Calculated properties

compound, theory, remark, result
lithium hydride (100) [Fm3̄m] on gallium nitride (100) [F4̄3m], r2SCAN+rVV10, -, work of separation 2.20 J/m²; shortest distance across 1.61 Å; interface dipole -1.65 eV
vanadium(110) on a zirconia(110) (polar orthorhombic hafnia structure) substrate, r2SCAN+rVV10, this method failed a lab check: a work of adhesion's change between two substrates, work of separation 2.53 J/m²; work of adhesion (at most twice the metal's surface energy) 2.53 J/m²; contact angle 97.8 degrees
"titanium aluminide (101) [P4/mmm] on zinc selenide (110) [F4̄3m], lattice match 2", r2SCAN+rVV10, this method failed a lab check: work of separation, work of separation 1.53 J/m²
R-3 Y6WO12(10-11) on P63/mmc BN(0001), r2SCAN+rVV10, -, work of separation 0.826 J/m²; shortest distance across 1.49 Å; interface dipole -1.41 eV